Task: estimate the HSE06 result for C10H26Cl2N6NiO8 [P-1, #2].
Answer: calculated band gap Eg 4.54 eV

Q: What does r²SCAN give for Ca2ScSbO6 [C2/m, #12]?
A: The band gap pressure coefficient is 42.1 meV/GPa, the calculated band gap volume deformation potential is -6.89 eV, the calculated aV (lowest direct gap) is -6.89 eV and the bulk modulus (K) is 164 GPa.

Q: What does r²SCAN give for Ca3CuZn8 [R3m, #160]?
A: The volume-normalised absorption cross-section of a small spherical particle in water over 400–700 nm is 15 μm²/μm³ and the volume-normalised absorption cross-section of a small spherical particle in water over 700–1350 nm is 3.2 μm²/μm³.

Q: What does r2SCAN+U give for LiCrAmF6 [P21/c, #14]?
A: The electron density-of-states effective mass is 5.5 m_e, the NC (300 K) is 3.3e+20 per cm³, the spacing of the two lowest conduction bands in the spin channel of the CBM is 0.00 eV, the energy of the opposite-spin conduction band minimum above the CBM is 2.18 eV, the effective hole mass is 50 m_e and the effective hole mass for density of states calculations is 19 m_e.

Q: What does r²SCAN give for NaP2 [C2/m, #12]?
A: The cell volume per atom is 21.3 Å3/atom.

Q: What does r²SCAN give for Ba2Pt4Sb3As [P-4m2, #115]?
A: The R(450 nm) is 35 %, the R(550 nm) is 47 %, the R(633 nm) is 53 % and the R(650 nm) is 54 %.

Q: What does r²SCAN give for LaRhHg [Cmcm, #63]?
A: The Hg 5d electron count per atom (filled states) is 9.9 and the occupied Hg 5d band center relative to the Fermi level is -7.55 eV.

Task: estimate the r2SCAN+rVV10 result for Ca2MgBi2 [P21/c].
Answer: principal EFG component Vzz at the Mg site 1.05 ×10²¹ V/m², Mg quadrupolar asymmetry parameter ηQ 0.53, modulus of the magnesium nuclear quadrupole coupling e²Qq/h 5.03 MHz and position of the highest-frequency peak in the magnesium NQR spectrum 1.44 MHz

Task: estimate the HSE06 result for Nd3Se4 [I-43d, #220] (remark: 4f levels left out).
Answer: calculated band gap Eg 0.00 eV

Task: estimate the r2SCAN+rVV10 result for Ta4CTe8 [Pbam].
Answer: calculated band gap Eg 0.00 eV

Task: estimate the r2SCAN + SOC result for CsPbVS4 [P21/m].
Answer: r2SCAN band gap with spin-orbit coupling 1.75 eV

Q: What does r²SCAN give for YbAuSn [Imm2, #44]?
A: The interband ε2 at 0.5 eV is 29, the interband ε2 at 0.75 eV is 53, the interband ε2 at 1 eV is 25, the interband ε2 at 1.25 eV is 28, the interband ε2 at 1.5 eV is 31 and the interband ε2 at 2 eV is 20.

Q: What does r2SCAN+rVV10 give for Ba3CeVS6 [R-3c, #167]?
A: The E_above_hull is 0.0 meV per atom, the atomization energy per atom is 5.36 eV per atom and the density is 4.65 g/cm3.

Task: estimate the HSE06 result for NiSeO2 [P1, #1].
Answer: calculated band gap Eg 2.30 eV

Q: What does r²SCAN give for YbIr3B2 [P6/mmm, #191]?
A: The ΔHf is -0.69 eV per atom.

Task: estimate the r²SCAN result for Zr2Ni [C2/m, #12].
Answer: ωp 3.15 eV, √⟨v_F²⟩ 2.75 ×10⁵ m/s, ρ0λ product 14.7 ×10⁻¹⁶ Ω m², minimum plasma frequency 2.60 eV, maximum plasma frequency 3.67 eV and product of bulk resistivity and mean free path (ρ0λ) along the optimal axis 11.3 ×10⁻¹⁶ Ω m²

Task: estimate the r²SCAN result for Ac5Ta2O12 [C2/m].
Answer: calculated band gap Eg 0.97 eV

Q: What does HSE06 give for LiCuMg2O4 [C2/c, #15]?
A: The calculated minimum direct band gap is 2.07 eV and the calculated band gap including spin-orbit coupling is 1.99 eV.

Task: estimate the r²SCAN result for PdGaSn [Pnma, #62].
Answer: Sn 5s electron count per atom (filled states) 1.4, occupied Sn 5s band center relative to the Fermi level -7.20 eV, Sn 5p electron count per atom (filled states) 2.5 and occupied Sn 5p band center relative to the Fermi level -3.01 eV

Q: What does r²SCAN give for Rb2AgF3 [C2/c, #15]?
A: The average Bader charge of Rb is 0.89 e, the average Bader charge of Ag is 0.66 e and the average Bader charge of F is -0.81 e.

Q: What does r²SCAN give for Sr2NiZn6 [P-3m1, #164]?
A: The colour parameter L* is 86, the CIE 1976 a* coordinate is 2, the CIELAB b* is 1 and the metric chroma C*ab is 2.

Q: What does r2SCAN + SOC give for K2Na4Ge2O7 [P21, #4]?
A: The valence-band spin splitting is 3 meV and the spin splitting of the conduction band is 0.00 meV.

Q: What does r²SCAN give for Ni2AuAl2 [P4/mbm]?
A: The Bader volume averaged over Ni sites is 16.9 Å³, the Bader volume averaged over Au sites is 19.7 Å³ and the Bader volume averaged over Al sites is 6.0 Å³.

Q: What does r2SCAN+rVV10 give for LaCuSnSe3 [P21/m, #11]?
A: The elastic stiffness constant C11 is 73.2 GPa, the elastic stiffness constant C12 is 39.2 GPa, the elastic stiffness constant C13 is 32.7 GPa, the elastic stiffness constant C22 is 109 GPa, the elastic stiffness constant C23 is 23.4 GPa and the elastic stiffness constant C33 is 89.2 GPa.